We ran r²SCAN on Au3 Cu7 Ga4 in P$\bar{1}$ and found that its lattice constant a is 4.079 Å, its lattice constant b is 6.469 Å and its lattice constant c is 8.094 Å. When the point defect Al$_{In}^{0}$ in Al3 Ga2 In1 P6 in P3m1 (48-atom simulation cell, with respect to the elemental phases) is calculated with HSE06 (remark: doubtful: it includes the strain energy of another functional's geometry), the formation energy is -1.07 eV.